Computed values

Cd4Te3Se (Pmn21), (230) surface; DFT (r2SCAN); specific surface energy: 0.2 J/m^2